Calculated properties

* MnRb₂Cl₂F₂ [I4/mmm, #139]: r2SCAN+U bulk modulus 30 GPa
* Pd₄SrSi₂ [P4₂/mnm, #136]: r2SCAN bulk modulus 132 GPa
* double perovskite BiLuSr₂O₆: r2SCAN bulk modulus 135 GPa
* InCuNiNb [F4̄3m, #216]: r2SCAN bulk modulus 169 GPa
* Ag3Bi [Pmmn]: r2SCAN bulk modulus 75 GPa
* ZnGeAs₂ [P4̄m2, #115]: r2SCAN bulk modulus 70 GPa
* cubic Laves phase Pt₂Ho: r2SCAN bulk modulus 184 GPa
* NbRuRhSn [I-4m2]: r2SCAN bulk modulus 224 GPa
* AlCo₄Ti₃ [P4/mmm, #123]: r2SCAN bulk modulus 169 GPa
* Ti₂GeC MAX phase [P6₃/mmc, #194]: r2SCAN bulk modulus 166 GPa; vs expt.: bulk modulus 211 GPa (298 K, compression)
* Sn₃PtPd₂Y₃ [P6̄2m, #189]: r2SCAN bulk modulus 108 GPa
* AuPd₃Ti₂ [P4mm, #99]: r2SCAN bulk modulus 179 GPa
* InAu₄AgMg₂ [R3̄m, #166]: r2SCAN bulk modulus 104 GPa
* C7H5Cl2NO [Cc]: r2SCAN+rVV10 bulk modulus 12 GPa
* SnCu₂P₂ [P3̄m1, #164]: r2SCAN bulk modulus 91 GPa
* SnCd₂GeAs₄ [I4̄, #82]: r2SCAN+rVV10 bulk modulus 61 GPa